DFT results

| Formula | Space group | System | Theory | Lowest zone-centre optic mode frequency (negative when imaginary) [1/cm] |
|---|---|---|---|---|
| cubic Cs<sub>2</sub>SnBr<sub>6</sub> (cesium tin(IV) bromide) | Fm-3m | - | rVV10 | 34.60 |
| WS<sub>2</sub> (tungsten disulphide) | - | nanosheet, uniaxially strained in-plane by +2%, normal to a shortest lattice vector | MACE-MPA-0+D3(BJ) (machine-learned potential) | 263.4 |
| rhombohedral ordered Cd<sub>0.5</sub>Zn<sub>0.5</sub>Te | R3m | biaxial ε<sub>∥</sub> = +1%, (0001) plane | LDA | 34.87 |
| monoclinic Al<sub>3</sub>AsP<sub>2</sub> | Cm | - | MACE-MPA-0 (machine-learned potential) | 83.58 |
| Ag2PbAsI | P3m1 | - | PBEsol | 29.57 |
| SnSiGe2 | P-4m2 | - | LDA | 53.97 |
| GaP (gallium(III) phosphide) | - | nanosheet | PET-OMat-S (machine-learned potential) | -84.95 |
| L12 LaSn3 | Pm-3m | +1.5% uniaxial strain along [001] | PBEsol | 55.98 |
| trigonal Hg<sub>6</sub>S<sub>2</sub>Se<sub>3</sub>Te | P3m1 | - | PET-MAD-S 1.6 (machine-learned potential) | 15.20 |
| B11 TiAg | P4/nmm | - | LDA | 103.4 |
| orthorhombic HfO<sub>4</sub>Sn | Cmmm | in the unit cell of SnGeO<sub>4</sub> | LDA | -169.2 |
| rhombohedral ordered In<sub>0.5</sub>Ga<sub>0.5</sub>P<sub>0.5</sub>As<sub>0.5</sub> | R3m | - | r2SCAN | 63.26 |